Simulation summary

HSE06 run on PbSn₅Te₆ (C2/m), I_Te (site 1 of 2), 1 in 18 (remark: doubtful: the cells may differ in a second way, such as a distortion that only some of them made, so their differences needn't come from the stated change) finished: computed max. energy gap near EF = 0.411 eV
HISS+SOC run on Ti₂RuAl₃ (P6₃/mmc), (101̄0) facet, 13.2 Å film finished: density of states within about 0.2 eV of the Fermi energy = 0.591 states/eV per atom
PET-OMAD-S (machine-learned potential) run on Ti₃Ta₃Si₄ (C2), In_Si (site 3 of 3), 1 in 12 finished: substitutional energy = 2.71 eV
HISS run on In₂PSb (P3̄m1), (101̄0) facet, 6.9 Å film (remark: doubtful) finished: density of states within about 0.2 eV of the Fermi energy = 0.268 states/eV per atom
HSE06 run on Ba₃Cr₂S₆ (R3̄c), V_Ba×, 44-atom cell, from the pure elements (remark: not the ground state; doubtful: it includes the strain energy of another functional's geometry) finished: formation energy = 6.85 eV
LDA run on Ni₂CuAl₃ (P4/mmm), (1 1 0) facet, 4.1 Å film (remark: doubtful: it includes the strain energy of another functional's geometry) finished: surface energy per unit area = 1.80 J/m2
HSE06 run on CaRh₂GeP (I4mm), (1 0 0) facet, 4.0 Å film finished: computed band gap Eg = 0.00 eV
r2SCAN run on Be₂GeSiAs₂P₂ (P1) finished: harmonic mean of the directional hole effective masses = 0.275 m_0, Hill-averaged shear modulus GH = 67.00 GPa, E_VRH = 160.3 GPa, ΔH_mix relative to Be₂GeSiP₄ (I4̄) and Be₂GeSiAs₄ (I4̄) = 3.804 meV/atom, Poisson's ratio (Voigt–Reuss–Hill average) = 0.196, speed of sound (longitudinal, polycrystalline) = 6.851 km s⁻¹